Simulation summary

Within r2SCAN+SOC, FePd2Pt (P4/mmm) is found to have a μ_orb of Fe (spins ∥ c) of 0.064 Bohr magnetons, a μ_orb of Pd (spins ∥ c) of 0.025 Bohr magnetons, a μ_orb of Pt (spins ∥ c) of 0.016 Bohr magnetons, a local orbital moment on Fe for spin quantisation along the a axis of 0.055 Bohr magnetons, a local orbital moment on Pd for spin quantisation along the a axis of 0.025 Bohr magnetons and a local orbital moment on Pt for spin quantisation along the a axis of 0.043 Bohr magnetons.
Within r2SCAN, gold-197 Mössbauer spectra of Sc5Mg4Au (P4/mmm) is found to have a quadrupole splitting ΔE_Q of Au of -1.50 mm/s, a principal EFG component V_zz at the Au site of -14.1 ×10²¹ V/m² and a quadrupole asymmetry parameter for gold of 0.00.
A F_O center in ε-Ag2V4O11 (site 4i at 0.18 0 0.02, in equilibrium with the phases into which the crystal would decompose) was studied in r2SCAN with HSE06 band edges (remark: further charges may be stable), where its defect formation energy with E_F halfway between the VBM and CBM equals -0.43 eV.
Si on V's site in Ca2VO4Cl (Pbcm) was studied in DD-RSH-CAM (remark: further charges may be stable), where its (1+/0) thermodynamic transition level above the valence band edge equals 0.92 eV and its (1+/0) thermodynamic transition level below the conduction band edge equals 5.88 eV.
Within r2SCAN, Au2GaSn8 (C2/m) is found to have a principal EFG component V_zz at the Au site of 6.84 ×10²¹ V/m², a quadrupole asymmetry parameter for gold of 0.98, a magnitude of C_Q(Au) of 90.4 MHz and a maximum gold nuclear quadrupole resonance (NQR) frequency of 51.9 MHz.
Cs2MnPu2Se6 (C2/m) was studied in r2SCAN+rVV10, where its n(Cs 5p) per atom summed over filled states equals 6.0, its VBM-referenced center of mass of the occupied Cs 5p partial DOS equals -8.76 eV, its n(Mn 3d) per atom summed over filled states equals 5.3, its VBM-referenced center of mass of the occupied Mn 3d partial DOS equals -3.00 eV, its n(Pu 6d) per atom summed over filled states equals 2.3 and its n(Pu 5f) per atom summed over filled states equals 5.1.
Within r2SCAN, VSbO5 (C2/c) (at 300 K) is found to have a κ_L of 5.2 W m-1 K-1, a lattice thermal conductivity κ_pure of isotopically pure material of 5.2 W m-1 K-1, a lattice thermal conductivity κ_L for 100 nm grains of 4.2 W m-1 K-1, a thermal diffusivity due to phonons of 2.5 mm²/s and an anharmonic phonon linewidth as a percentage of phonon frequency (weighted by heat capacity) of 2.2.
Iridium-193 Mössbauer spectra of FeIr2Al8 (Immm) was studied in r2SCAN, where its quadrupole splitting ΔE_Q of Ir equals -1.86 mm/s, its principal EFG component V_zz at the Ir site equals -11.8 ×10²¹ V/m² and its quadrupole asymmetry parameter for iridium equals 0.41.